First-principles data

Formula  Symmetry  System  Theory  Remark  Hole effective mass (harmonic mean over directions) [m₀]  Strain energy E_s [meV/atom]  Average in-plane normal stress (+ tensile, − compressive) [GPa]
hexagonal WMoS4  P-6m2, hexagonal  biaxially strained by +3% in the (0001) plane, cell otherwise fixed  GFN1-xTB (tight binding)  doubtful: it relaxed to a cell whose proportions differ from the given one's by over 8%  0.687  20.04  5.848